DFT results

1T-HfSe$_2$, shear strain of +2.25% between the [11$\bar{2}$0] and [0001] directions
functional: r2SCAN+rVV10
energy relative to the unstrained structure: 0.442 meV per atom
shear stress σ$_s$: 0.261 GPa

SnGe$_2$SiO$_8$ (Imm2, #44), (100)-plane biaxial strain: +1.5%
functional: MACE-MPA-0 (machine-learned potential)
energy relative to the unstrained structure: 7.109 meV per atom
mean biaxial stress (tension positive): 7.366 GPa

MgZn2O3 (Cmc21), -1.5% biaxial strain in the (001) plane
functional: rigid-ion Morse (force field)
energy relative to the unstrained structure: 2.941 meV per atom
mean biaxial stress (tension positive): -2.751 GPa

BaSrHfSnO$_6$ (P4$_2$/mmc, #131), (001)-plane biaxial strain: -1.5%
functional: PET-MAD-S 1.6 (machine-learned potential)
energy relative to the unstrained structure: 7.779 meV per atom
mean biaxial stress (tension positive): -6.058 GPa

Hf$_3$Zr$_2$S$_{10}$ (P$\bar{3}$m1, #164), shear strain of +4.5% between the [1$\bar{1}$00] and [11$\bar{2}$0] directions
functional: PBE+D3(BJ)
energy relative to the unstrained structure: 7.939 meV per atom
shear stress σ$_s$: 2.607 GPa

MgInAlO$_4$ (R3m, #160), uniaxial strain ∥ [1$\bar{1}$00]: +2%, transverse dimensions constant
functional: r2SCAN
energy relative to the unstrained structure: 3.667 meV per atom
tension-positive uniaxial stress: 5.204 GPa

InGa$_2$N$_3$ (Cm, #8), -2% uniaxial strain parallel to [010]
functional: PW91
energy relative to the unstrained structure: 3.428 meV per atom
tension-positive uniaxial stress: -4.189 GPa

EuPd$_2$Ge$_2$ (P4/nmm, #129), (110)-plane biaxial strain: -0.75%
functional: PET-OMat-S (machine-learned potential)
energy relative to the unstrained structure: 0.547 meV per atom
mean biaxial stress (tension positive): -0.586 GPa